DFT results

PET-MAD-S 1.6+D3(BJ) (machine-learned potential) predicts that SbSe2 (C2/m) has a formation energy of -0.24 eV per atom.
PBEsol+D3(BJ) gives CsSbSTe (R3m) (remark: doubtful: it includes the strain energy of another functional's geometry) a formation energy of -0.65 eV per atom.
DFT-PBEsol gives CuAgCl2 (P-4m2) a formation energy of -0.41 eV per atom.
SevenNet-0 (machine-learned potential) predicts that Zr3CN (R32) has a formation energy of -1.08 eV per atom.
DFT-PBEsol predicts that SnHg5Se5Te (P3m1) has a formation energy of -0.18 eV per atom.
WC gives Ti3InN (Pm-3m) (remark: doubtful: it includes the strain energy of another functional's geometry) a formation energy of -1.08 eV per atom.
r2SCAN+rVV10 predicts that PtNiGeSi (Pmc21) has a formation energy of -0.45 eV per atom.
DFT-HSE06 predicts that CuIn2 (Fm-3m) has a formation energy of -0.06 eV per atom.
DFT-HSE06 predicts that ordered Ga0.25Al0.75As0.25P0.5Sb0.25 (Amm2) has a formation energy of -0.49 eV per atom.
r2SCAN+rVV10 gives HfWS2Te2 (P-6m2) a formation energy of -0.87 eV per atom.
PET-OMat-S (machine-learned potential) gives Mg2LiNi (P4/mmm) a formation energy of -0.07 eV per atom.
DFT-PBEsol gives InGa2P3 (Cmc21) a formation energy of -0.32 eV per atom.
DFT-r2SCAN gives LaAgSi (I-4m2) a formation energy of -0.56 eV per atom.
DFT-r2SCAN predicts that Zr2TiN (P63/mmc) has a formation energy of -0.93 eV per atom.
DFT (LDA) predicts that GaBr2I (P-1) has a formation energy of -0.99 eV per atom.
DFT-PBEsol gives Sc2HfTe4 (Cmmm) a formation energy of -1.07 eV per atom.
DFT-PBEsol gives ordered In0.5Al0.5P0.75As0.25 (P3m1) a formation energy of -0.34 eV per atom.
DFT-PBEsol predicts that RaBe2AsP (Cmcm) has a formation energy of -0.64 eV per atom.
DFT-PBEsol predicts that Na2UO4 (I4/mmm) has a formation energy of -2.55 eV per atom. In the lab, Na2UO4 (β) shows a formation enthalpy of -1884.6 kJ/mol (298.15 K, solution calorimetry).
PET-OMAD-S (machine-learned potential) gives ordered BeSe0.5Te0.5 (I-42d) a formation energy of -0.56 eV per atom.
PBEsol+D3(BJ) gives Ca4TeSI2 (P2/m) (remark: doubtful: it includes the strain energy of another functional's geometry) a formation energy of -1.71 eV per atom.
GAM predicts that TaAgAl (Imma) has a formation energy of 0.12 eV per atom.
DFT-r2SCAN gives In2BP3 (Imm2) a formation energy of -0.17 eV per atom.
PET-OMat-S (machine-learned potential) predicts that Cd3ZnS2Se2 (P3m1) has a formation energy of -0.65 eV per atom.
PET-OMat-S (machine-learned potential) predicts that Ga2Al2P3N (R3m) has a formation energy of -0.44 eV per atom.
SCAN gives ordered LiMg0.25Zn0.75As (P-43m) a formation energy of -0.63 eV per atom.
DFT-HSE06 predicts that Sr3BiBr3 (Pm-3m) (remark: doubtful: it includes the strain energy of another functional's geometry) has a formation energy of -1.91 eV per atom.
GAM gives α-ThSi2-type LaSi2 (remark: doubtful: it relaxed to a cell whose proportions differ from the given one's by over 8%) a formation energy of -0.49 eV per atom. Measurements on it find a formation enthalpy of -44.4 kcal/mol (298 K).
PBEsol+D3(BJ) predicts that AgInSe2 (R-3m) has a formation energy of -0.32 eV per atom. Measurements on AgInSe2 (I-42d) find a formation enthalpy of -241.8 kJ/mol.
DFT-PBEsol predicts that BaPbWO6 (P312) has a formation energy of -2.00 eV per atom.
DFT-PBEsol predicts that TiAl2Si2 (P-3m1) has a formation energy of -0.13 eV per atom.
vdW-DF2 predicts that LaScIr (P4/nmm) has a formation energy of -0.85 eV per atom.